FeGaO6Rh2 in R3, #146 / r2SCAN+U / formation energy per atom -1.40 eV atom⁻¹
BaN4W2 in Pmm2, #25, treated as non-magnetic / DFT-r2SCAN / formation energy per atom -0.64 eV atom⁻¹
LiN3Ti2 in C2/m, #12 / DFT-r2SCAN / formation energy per atom -1.60 eV atom⁻¹
Ba3CdCo2O6 in C2, #5 / r2SCAN+U / formation energy per atom -2.07 eV atom⁻¹
BaHf2O6Yb in Pmn21, #31 / DFT-r2SCAN / formation energy per atom -3.59 eV atom⁻¹
LiSe in C2/m, #12 / r2SCAN+D4 / formation energy per atom -0.96 eV atom⁻¹
KZnGa3P4 in R3m / DFT-r2SCAN / formation energy per atom -0.51 eV atom⁻¹
GeSnTe2 in Fd-3m, #227 / r2SCAN+rVV10 / formation energy per atom -0.14 eV atom⁻¹
Sc3Ge2SbTe8 in Cm / r2SCAN+rVV10 / formation energy per atom -0.74 eV atom⁻¹
Ba3Na4O24SrTa4Ti4 in Cm, #8 / r2SCAN+rVV10 / formation energy per atom -3.19 eV atom⁻¹
KCoMn2O6 in Cmcm / r2SCAN+U / formation energy per atom -1.81 eV atom⁻¹
NiO5Pd4 in Ama2, #40 / r2SCAN+U / formation energy per atom -0.75 eV atom⁻¹